DFT results

Compound, Space group, Case, Functional, "Calculated direct gap Eg,dir [eV]"
CuO6Y3(110) surface, P-1, 8.6 Å thin film, HSE06 hybrid DFT, 2.346
Cs2SeF4Cl2, I4/m, "(101) surface, 11.6 Å film", HSE06 hybrid DFT, 4.050